DFT results

crystalline Ni on amorphous HfO2 with 4.5 O/nm² between them | r2SCAN with HSE06 band edges (remark: a learned potential made the glass; doubtful) | E_F − E_v at the interface: 2.565 eV
orthorhombic FeAl6(111) deposited on monoclinic ZnSiO3(010) | r2SCAN+rVV10 with HSE06 band edges (remark: this method failed a lab check: a barrier's change between two metals on one substrate) | E_c − E_F at the interface: 1.51 eV | E_F − E_v at the interface: 4.04 eV
normal spinel MgIn2S4(100) on cubic GaP(100) | r2SCAN+rVV10 | shortest nearest-neighbour distance across the interface: 2.33 angstrom | dipole-induced potential shift at the interface: -0.35 eV
CoSi2 contact to Ga2AsSb(001) | r2SCAN with HSE06 band edges (remark: this method failed a lab check: a barrier's change between two contacts on one III–V crystal; this method failed a lab check: a barrier's change between two nitrides or other such compounds on Si or Ge) | E_c − E_F at the interface: 0.16 eV | E_F − E_v at the interface: 0.25 eV
a-Mg0.7Tb0.3O1.15/GaN gate stack | DFT (r2SCAN) (remark: a learned potential made the glass) | insulator density: 4.920 g cm⁻³ | gate dielectric optical permittivity ε_opt: 3.271
GaAs/AlAs0.1875P0.8125 on GaAs(001) | HSE06 + SOC | conduction band lineup (AlAs0.1875P0.8125 measured from GaAs): -0.287 eV | valence band lineup (GaAs measured from AlAs0.1875P0.8125): 0.837 eV | calculated band gap of GaAs: 1.304 eV | calculated band gap of AlAs0.1875P0.8125: 1.854 eV
cubic Ge(100)/tetragonal ZnSnAs2(100) heterointerface, lattice match 3 | r2SCAN+rVV10 with dielectric-dependent hybrid r2SCAN band edges (remark: this method missed its lab check) | valence band lineup (Ge measured from ZnSnAs2): 0.18 eV | conduction band lineup (Ge measured from ZnSnAs2): 0.17 eV
ZrC contact to AlP(001) | DFT (r2SCAN) | interfacial energy σ: 0.49 J/m^2
orthorhombic AlGaN2(010) on fcc Ni(100) | r2SCAN+rVV10 (remark: this method missed its lab check) | bulk static dielectric constant of the film material along the film normal: 8.62 | electronic contribution to the film material's bulk dielectric constant along the normal: 4.74
cubic ScPt(110) deposited on tetragonal ZnSnAs2(110) | r2SCAN+rVV10 with HSE06 band edges (remark: this method failed a lab check: a barrier's change between two metals on one substrate) | E_c − E_F at the interface: -0.07 eV | E_F − E_v at the interface: 0.71 eV
chalcopyrite CuAlTe2(110)/cubic InAs(110) heterointerface | r2SCAN+rVV10 | valence band lineup (CuAlTe2 measured from InAs): 0.30 eV
crystalline VWN2/a-Al2O3 interface, with 2 interfacial O atoms per nm² | DFT (r2SCAN) (remark: a learned potential made the glass) | work function Φ of the detached electrode: 4.752 eV | unrelaxed W_sep: 2.695 J/m^2
CaSnO3/YLuO3 on KTaO3(001) | a dielectric-dependent hybrid + SOC | valence band lineup (CaSnO3 measured from YLuO3): -1.382 eV | calculated band gap of CaSnO3: 4.827 eV | calculated band gap of YLuO3: 6.344 eV
orthorhombic Rh2S3(001) on orthorhombic Ag2SeO4(011) | r2SCAN+rVV10 | interface separation energy: 1.06 J/m^2 | shortest nearest-neighbour distance across the interface: 2.19 angstrom | dipole-induced potential shift at the interface: -0.05 eV
a-Nb0.9Ga0.1O2.4/single-layer WS2 gate stack | dielectric-dependent PBE0 (remark: a learned potential made the glass; this method failed its lab check) | calculated insulator band gap: 5.408 eV
B1 ErAs(100) on cubic Li2Te(111) | r2SCAN+rVV10 (remark: this method failed a lab check: work of separation) | interface separation energy: 0.67 J/m^2